Calculated properties

Calculations on the step in which adsorbed NH$_{3}$ and adsorbed F react to give adsorbed NH$_{2}$ and adsorbed HF on Al/Ru-terminated RuAl(110) with rev-vdW-DF2 (remark: not checked against measurements) yield a reaction energy relative to isolated adsorbed species, without coadsorbate interactions of 1.04 eV.
Calculations on the reaction Ir(CH2CHCHCH2)(Cp)* → Ir(Cp)* + CH2CHCHCH2* on Ir(100) with rev-vdW-DF2 (remark: this method puts whole depositions too far uphill) yield a reaction energy relative to isolated adsorbed species, without coadsorbate interactions of -4.30 eV.
With RPBE//rev-vdW-DF2, we obtain for the reaction Mo((CH3)3CN)2(N(CH3)2)2* → Mo((CH3)3CN)(N(CH3)2)2* + (CH3)3CN* on Si-terminated Mo3Si(110) (remark: this method puts whole depositions too far uphill) a reaction energy relative to isolated adsorbed species, without coadsorbate interactions of -1.24 eV.
Calculations on the reaction Ni(Cp)* → Ni* + (Cp)* on Al-terminated Ni2Al3(10-11) with RPBE//rev-vdW-DF2 (remark: this method puts whole depositions too far uphill) yield a reaction energy relative to isolated adsorbed species, without coadsorbate interactions of 0.89 eV.
Calculations on the etch step (*Ge)GeF3 + Cl2(g) → *GeCl + GeClF3(g) (Cl2 breaking the last Ge-Ge back bond; once the site has reacted with 2 F2) on F-terminated Ge(111) with one F per top-layer Ge atom (cell area 1.25 nm²) with rev-vdW-DF2//r2SCAN+rVV10 (remark: not checked against measurements; an adsorbed atom starts beneath the surface) yield a ΔE (separated reactants → separated products) of -2.18 eV.
With rev-vdW-DF2, we obtain for the reaction Hf(CH3O)(MeCp)2* → Hf(CH3O)(MeCp)* + (MeCp)* on Si-terminated HfSi(210) (axes b < c < a) (remark: this method puts whole depositions too far uphill) a reaction energy relative to isolated adsorbed species, without coadsorbate interactions of -0.37 eV.
With RPBE//rev-vdW-DF2, we obtain for the reaction Al(N(CH3)2)2(iPr-amd)* → Al(N(CH3)2)2* + iPr-amd* on Al/Cu-terminated θ-CuAl2(101) (iPr-amd: N,N'-diisopropylacetamidinate) (remark: this method puts whole depositions too far uphill) a reaction energy relative to isolated adsorbed species, without coadsorbate interactions of 0.27 eV.
With optB88-vdW//rev-vdW-DF2, we obtain for the reaction SiH3CH3* → CH3* + SiH3* on Si-terminated CoSi2(111) precovered with 1.8 PF3 per nm² (1.12 nm² cell) (remark: not checked against measurements) a reaction energy relative to isolated adsorbed species, without coadsorbate interactions of -0.47 eV.